Q: What does r2SCAN meta-GGA give for W2AlC (#194)?
A: The atomic volume is 13 Å³ per atom.